Computed values

We ran transition-state theory on HSE06-D3(BJ)//r²SCAN+rVV10 with a ωB97M-V cluster correction on the reaction Ge2H6(g) → GeH3* + GeH3* (dissociative adsorption; GeH3 goes to the Ge atom and GeH3 to the Si atom) at the two atoms of one dimer (bare Ge and bare Si) on 2×1-reconstructed Ge(001), otherwise H-terminated (periodic surface cell, 2.56 nm²) (remark: r2SCAN+rVV10 missed its lab check on barriers) and found that its log10 of the rate of crossing the barrier in s⁻¹ (from the gas at 1 Torr, per free site, 300 °C) is -1.6, its log10 of the rate of crossing the barrier in s⁻¹ (from the gas at 1 Torr, per free site, 400 °C) is -1.2, its log10 of the rate of crossing the barrier in s⁻¹ (from the gas at 1 Torr, per free site, 500 °C) is -0.8, its log10 of the rate constant of crossing the barrier in s⁻¹ (from the adsorbed state, 300 °C) is 3.8, its log10 of the rate constant of crossing the barrier in s⁻¹ (from the adsorbed state, 400 °C) is 5.0 and its log10 of the rate constant of crossing the barrier in s⁻¹ (from the adsorbed state, 500 °C) is 6.0. When the reaction O-H* + MoO2Cl2 → O-MoO2Cl* + HCl (first ligand exchange) on Si(111), with one OH on each top Si atom (periodic surface cell, 1.15 nm²) is calculated with transition-state theory on HSE06-D3(BJ)//r²SCAN+rVV10 with a ωB97M-V cluster correction (remark: r2SCAN+rVV10 missed its lab check on barriers), the log10 of the rate of crossing the barrier in s⁻¹ (from the gas at 1 Torr, per free site, 200 °C) is 1.5, the log10 of the rate of crossing the barrier in s⁻¹ (from the gas at 1 Torr, per free site, 300 °C) is 1.2, the log10 of the rate of crossing the barrier in s⁻¹ (from the gas at 1 Torr, per free site, 400 °C) is 1.1, the log10 of the rate constant of crossing the barrier in s⁻¹ (from the adsorbed state, 100 °C) is 1.7, the log10 of the rate constant of crossing the barrier in s⁻¹ (from the adsorbed state, 200 °C) is 4.1 and the log10 of the rate constant of crossing the barrier in s⁻¹ (from the adsorbed state, 300 °C) is 5.6. When the etch step (*O)Si(CH3)3 + SF4(g) → (*O)SiF(CH3)2 + CH3(SF3)(g) (SF4 replacing CH3) on methyl-capped low-cristobalite SiO$_{2}$(101) with 2.4 trimethylsiloxyl groups and 2.4 OH per nm² (1.63 nm^2 surface supercell) is calculated with transition-state theory on RPBE//r²SCAN+rVV10 (remark: r2SCAN+rVV10 missed its lab check on barriers; a lower path may exist), the log10 of the rate of crossing the barrier in s⁻¹ (from the gas at 1 Torr, per free site, 25 °C) is -44.6, the log10 of the rate of crossing the barrier in s⁻¹ (from the gas at 1 Torr, per free site, 250 °C) is -25.2 and the log10 of the rate of crossing the barrier in s⁻¹ (from the gas at 1 Torr, per free site, 600 °C) is -14.7. When the reaction SiH4(g) → SiH3* + H* (dissociative adsorption) at the two atoms of one dimer (bare Ge and bare Ge) on 2×1-reconstructed Ge(001), otherwise Cl-terminated (periodic surface cell, 2.56 nm²) is calculated with transition-state theory on RPBE//r²SCAN+rVV10 (remark: r2SCAN+rVV10 missed its lab check on barriers), the log10 of the rate of crossing the barrier in s⁻¹ (from the gas at 1 Torr, per free site, 300 °C) is -3.0, the log10 of the rate of crossing the barrier in s⁻¹ (from the gas at 1 Torr, per free site, 400 °C) is -2.0 and the log10 of the rate of crossing the barrier in s⁻¹ (from the gas at 1 Torr, per free site, 500 °C) is -1.3. When the etch step (*N)2(*NH)Si(NH2) + HF(g) → (*N)2SiF(NH2)···*NH2 (HF adding across the Si-N back bond (to *NH), with a neighbouring group of the surface as the proton's relay) on β-Si$_{3}$N$_{4}$(0001) with 6.0 × 10^14 cm⁻² NH$_{2}$ and 6.0 × 10^14 cm⁻² NH (1.50 nm^2 surface supercell) is calculated with transition-state theory on ωB97M-V//r²SCAN+rVV10 with a CCSD(T) cluster correction (remark: r2SCAN+rVV10 missed its lab check on barriers), the log10 of the rate of crossing the barrier in s⁻¹ (from the gas at 1 Torr, per free site, 250 °C) is -5.9, the log10 of the rate of crossing the barrier in s⁻¹ (from the gas at 1 Torr, per free site, 600 °C) is -2.7, the log10 of the rate constant of crossing the barrier in s⁻¹ (from the adsorbed state, 25 °C) is -12.0, the log10 of the rate constant of crossing the barrier in s⁻¹ (from the adsorbed state, 250 °C) is -1.6 and the log10 of the rate constant of crossing the barrier in s⁻¹ (from the adsorbed state, 600 °C) is 4.0. When the reaction NH3(g) + H* → NH2* + H2(g) (exchange with a surface group; the two bonds swap partners) at a surface C atom on H-terminated 4H-SiC(000$\bar{1}$) (periodic surface cell, 0.98 nm²) is calculated with transition-state theory on rev-vdW-DF2//r²SCAN+rVV10 (remark: not checked against measurements), the log10 of the rate of crossing the barrier in s⁻¹ (from the gas at 1 Torr, per free site, 1100 °C) is -8.5, the log10 of the rate of crossing the barrier in s⁻¹ (from the gas at 1 Torr, per free site, 1350 °C) is -5.9 and the log10 of the rate of crossing the barrier in s⁻¹ (from the gas at 1 Torr, per free site, 1600 °C) is -4.0. We ran transition-state theory on RPBE//r²SCAN+rVV10 on the etch step *NH + HCl(g) → Cl (on 1 Al) + *NH-H (HCl splitting its H-Cl bond; once the site has reacted with 1 HCl) on uncovered AlN (10$\bar{1}$0) crystal face (supercell cross-section 0.93 nm²) (remark: not checked against measurements) and found that its log10 of the rate of crossing the barrier in s⁻¹ (from the gas at 1 Torr, per free site, 600 °C) is 1.8 and its log10 of the rate constant of crossing the barrier in s⁻¹ (from the adsorbed state, 25 °C) is 7.0. When the reaction GaCH3(g) + H* → GaH(CH3)* (insertion in a surface bond) at a surface P atom on GaP(001)-2×2:H (1 H atom per dimer, A$_{cell}$ = 1.18 nm²) is calculated with transition-state theory on HSE06-D3(BJ)//r²SCAN+rVV10 (remark: not checked against measurements), the log10 of the rate of crossing the barrier in s⁻¹ (from the gas at 1 Torr, per free site, 400 °C) is 4.3, the log10 of the rate of crossing the barrier in s⁻¹ (from the gas at 1 Torr, per free site, 550 °C) is 4.0, the log10 of the rate of crossing the barrier in s⁻¹ (from the gas at 1 Torr, per free site, 700 °C) is 3.9, the log10 of the rate constant of crossing the barrier in s⁻¹ (from the adsorbed state, 400 °C) is 8.5, the log10 of the rate constant of crossing the barrier in s⁻¹ (from the adsorbed state, 550 °C) is 9.3 and the log10 of the rate constant of crossing the barrier in s⁻¹ (from the adsorbed state, 700 °C) is 9.8. We ran transition-state theory on ωB97M-V//r²SCAN+rVV10 on the ligand transfer F* + SiCl4 → Cl* + SiFCl3, which hands Cl to a top Al atom (originally bonded to 2 O and 2 F) on amorphous Al2O3 with 7.2 F per nm² (1.11 nm² cell) (remark: r2SCAN+rVV10 missed its lab check on barriers; one patch of a glass that a learned potential made; the surface is metastable, as it has a lower form) and found that its log10 of the rate of crossing the barrier in s⁻¹ (from the gas at 1 Torr, per free site, 150 °C) is -1.4, its log10 of the rate of crossing the barrier in s⁻¹ (from the gas at 1 Torr, per free site, 250 °C) is -1.0, its log10 of the rate of crossing the barrier in s⁻¹ (from the gas at 1 Torr, per free site, 350 °C) is -0.6, its log10 of the rate constant of crossing the barrier in s⁻¹ (from the adsorbed state, 150 °C) is 3.5, its log10 of the rate constant of crossing the barrier in s⁻¹ (from the adsorbed state, 250 °C) is 5.0 and its log10 of the rate constant of crossing the barrier in s⁻¹ (from the adsorbed state, 350 °C) is 6.1. We ran transition-state theory on rev-vdW-DF2//r²SCAN+rVV10 on the ligand transfer F* + SiCl4 → Cl* + SiFCl3, which hands Cl to a top Hf atom (originally bonded to 5 F and 1 O) on amorphous HfO$_{2}$ film surface carrying 6.7 fluorine atoms per nm² (1.19 nm^2 surface supercell) (remark: r2SCAN+rVV10 missed its lab check on barriers; one patch of a glass that a learned potential made; the surface is metastable, as it has a lower form) and found that its log10 of the rate of crossing the barrier in s⁻¹ (from the gas at 1 Torr, per free site, 150 °C) is -4.0, its log10 of the rate of crossing the barrier in s⁻¹ (from the gas at 1 Torr, per free site, 250 °C) is -3.2, its log10 of the rate of crossing the barrier in s⁻¹ (from the gas at 1 Torr, per free site, 350 °C) is -2.6, its log10 of the rate constant of crossing the barrier in s⁻¹ (from the adsorbed state, 150 °C) is 2.2, its log10 of the rate constant of crossing the barrier in s⁻¹ (from the adsorbed state, 250 °C) is 4.0 and its log10 of the rate constant of crossing the barrier in s⁻¹ (from the adsorbed state, 350 °C) is 5.2. When the etch step CH3F(g) → CH3 (on 1 O) + F (on 2 Sr) (CH3F breaking its C-F bond) on bare tetragonal SrTiO3(001), SrO-ended (1.21 nm² cell) is calculated with transition-state theory on HSE06-D3(BJ)//r²SCAN+rVV10 (remark: not checked against measurements), the log10 of the rate of crossing the barrier in s⁻¹ (from the gas at 1 Torr, per free site, 25 °C) is -27.1, the log10 of the rate of crossing the barrier in s⁻¹ (from the gas at 1 Torr, per free site, 250 °C) is -14.5, the log10 of the rate of crossing the barrier in s⁻¹ (from the gas at 1 Torr, per free site, 600 °C) is -7.5, the log10 of the rate constant of crossing the barrier in s⁻¹ (from the adsorbed state, 25 °C) is -23.9, the log10 of the rate constant of crossing the barrier in s⁻¹ (from the adsorbed state, 250 °C) is -8.4 and the log10 of the rate constant of crossing the barrier in s⁻¹ (from the adsorbed state, 600 °C) is -0.1.